Simulation summary

[RPBE//rev-vdW-DF2] elementary step Ir(acac)3* → Ir(CH₃C(O)CC(CH₃)O)(acac)2* + H* on Ir(111) with 3.7 NH nm⁻² preadsorbed, 1.61 nm² cell, acac: acetylacetonate (remark: the layer has a lower arrangement that the search missed; the layer rearranges into a higher form than its reference, and a lower one may exist; the search may have missed a lower arrangement of the layer; the reactant is unbound in this method, so this means little): reaction barrier measured from the adsorbed reactant = 0.66 eV
[RPBE//rev-vdW-DF2] NH₃(ads) → NH₂(ads) + H(ads) on the Rh(100) surface: reaction barrier measured from the adsorbed reactant = 1.15 eV, transition-state level on the energy profile, with the gas-phase reactant as zero = 0.50 eV
[optB88-vdW//rev-vdW-DF2] the reaction Ni(iPr-amd)2* → Ni(iPr-amd)* + iPr-amd* on Al/Ni-terminated NiAl(110) precovered with 21.9 Ni per nm², 1.64 nm² cell, iPr-amd: N,N'-diisopropylacetamidinate (remark: the same calculation in rev-vdW-DF2 missed its lab check on clean surfaces' barriers; the barrier may be far too high, as the path may not begin at the reactant's lowest pose; the surface itself rearranges; the program warned about an electronic state): reaction barrier measured from the adsorbed reactant = 0.54 eV, transition-state level on the energy profile, with the gas-phase reactant as zero = -4.26 eV
[optB88-vdW//rev-vdW-DF2] the reaction HCHO* → HCO* + H* on Ru(0001) precovered with 3.1 Me-amd per nm², 1.59 nm² cell, Me-amd: N,N'-dimethylacetamidinate (remark: the same calculation in rev-vdW-DF2 missed its lab check on clean surfaces' barriers): reaction barrier measured from the adsorbed reactant = 0.07 eV